First-principles data

bare Co(0001) versus amorphous SiO2 with 4.1 OH per nm², initial uptake of bis(cyclopentadienyl)ruthenium with no inhibitor, precursor at 10 Pa / transition-state theory on rev-vdW-DF2//r2SCAN+rVV10 (no better than guessing on published processes) (remark: this method missed its lab check on sticking probabilities; first steps on ideal surfaces, not a film's selectivity; one patch of a glass that a learned potential made; the slab has a lower form; this approach missed its lab check on selectivity; uptake on Co(0001) may be too high) / log10(R_Co(0001)/R_SiO2) for uptake at 150 °C: 18.1 / log10(R_Co(0001)/R_SiO2) for uptake at 250 °C: 14.6 / log10(R_Co(0001)/R_SiO2) for uptake at 350 °C: 12.2